Calculated properties

* tetragonal tantalum iridium ruthenium germanide Ta₂Ir₅RuGe₄ (I4/mmm, #139): vdW-DF2 (remark: doubtful: it includes the strain energy of another functional's geometry) heat of formation 0.05 eV per atom
* hexagonal tantalum rhenium sulfide Ta₃ReS₈ (P-6m2, #187): LAK DOS near EF (about ±0.4 eV) 0.571 states/eV per atom
* monoclinic In₄SiS₃ (P2/c, #13): DFT-LDA DOS near EF (about ±0.4 eV) 0.246 states/eV per atom
* orthorhombic Fe-Pt-Ni compound Fe₄Pt₃Ni (Pmmm, #47): EAM (force field) (remark: without LO-TO splitting) highest Γ-point phonon frequency 259 cm^-1
* tetragonal Al₄SnSiTe₂ (I-4, #82): HSE06 hybrid DFT density 3.751 g/cm^3, mean nearest-neighbour distance 2.543 Å, lattice parameter a 6.078 Å, length of lattice vector c 12.22 Å, mean distance between the tellurium site and the 4 closest atoms 2.752 Å
* hexagonal Ag-In compound AgIn (P6/mmm, #191): DFT (PBEsol) atomic volume 22.2 Å^3/atom
* WCo7 (Fm-3m): DFT-LDA lowest zone-center optical phonon frequency (negative if imaginary) 100.5 cm^-1
* trigonal barium calcium gold arsenide BaCaAu₂As₂ (P-3m1, #164): r2SCAN meta-GGA atomic volume 24.8 Å^3/atom
* tetragonal Ga₂Al₂NAs₃ (P-4m2, #115), +2.25% biaxial strain in the (001) plane: HSE06 hybrid DFT calculated direct gap Eg,dir 1.350 eV, median optical excitation energy 5.168 eV
* rhombohedral Ga₂SeS (R3m, #160): r²SCAN+D3(BJ) direction-averaged hole mass mh (harmonic mean) 0.398 m_0
* orthorhombic manganese palladium silicide Mn₂Pd₅Si (Pbam, #55), on the lattice of Mn2Ni5Si: r2SCAN meta-GGA calculated band gap 0.00 eV
* tetragonal RbCO (I4/mmm, #139): mTASK electron effective mass m* 0.77 m_0